{"compound": "trigonal MgBeMn2Al4Mo3O16", "space_group": "#156", "system": "temperature: 300", "method": "Boltzmann equation in r²SCAN", "remark": "without scattering by spins", "mean lattice thermal conductivity in r2SCAN at 300 K [W/(m K)]": 11.4, "lattice thermal conductivity in its worst direction at 300 K by the Boltzmann equation in r2SCAN [W/(m K)]": 8.00, "ratio of the best direction's lattice thermal conductivity to the worst's at 300 K by the Boltzmann equation in r2SCAN": 1.64}
{"compound": "trigonal BeAlAsTe", "space_group": "#156", "system": "temperature: 300", "method": "Boltzmann equation in r²SCAN", "mean lattice thermal conductivity in r2SCAN at 300 K [W/(m K)]": 49.8, "lattice thermal conductivity in its worst direction at 300 K by the Boltzmann equation in r2SCAN [W/(m K)]": 37.68, "ratio of the best direction's lattice thermal conductivity to the worst's at 300 K by the Boltzmann equation in r2SCAN": 1.48, "mean width of the phonons, as a share of their frequency, at 300 K by the Boltzmann equation in r2SCAN [%]": 0.33, "share of the lattice thermal conductivity that is tunnelling between modes at 300 K by the Boltzmann equation in r2SCAN [%]": 0.03}